With PBEsol ΔSCF on r2SCAN+rVV10 geometries, we obtain for a C atom (in C4H8O; bonded to H, O and C, and to O of the surface) of reacted butanal (inserted into a surface Si-O bond) on a-SiO$_2$ with OH coverage of 4.1 nm⁻² (surface concentration Γ = 0.69 nm⁻²) (remark: its lab check passed, but had no case like this; one small patch, and a learned potential made the glass; the surface is metastable, as it has a lower form; other products may be lower) a core-level C 1s binding energy (from the vacuum level of the adsorbate-free surface, calibrated to one measured line) of 293.91 eV.